PBEsol + non-self-consistent spin-orbit coupling on rescaled r²SCAN geometries gives Pt₂Al₃ (P3̄m1) (remark: not checked against measurements) a bulk ballistic conductance per area at 300 K (along [2-1-10]) of 0.478 ×10¹⁵ S/m².

r²SCAN+rVV10 predicts that a shorted capacitor of wurtzite Al0.67Sc0.33N (0001) between Ti-ended TiN(111) electrodes (8 cation planes thick, ordered alloy with zigzag chains of the rarer cation, rock-salt TiN strained to fit the film, abrupt single-domain model, with 1/3 H added for each outermost cation at its top interface, polarized toward the top interface, at the interface that the polarization points toward) (remark: not checked against measurements; the electrode is strained by up to 5.6%) has a distance from the film's outermost cations to the electrode's first plane of 2.69 Å, a buckling of the electrode's first plane of 0.17 Å, a Bader charge of the nearer half of the electrode of 2.09 e/nm², a mean Bader charge of the film's outermost H of -0.77 e, a mean Bader charge of the film's outermost N of -2.23 e and a greatest height of the film's H beyond its outermost cations of 1.69 Å.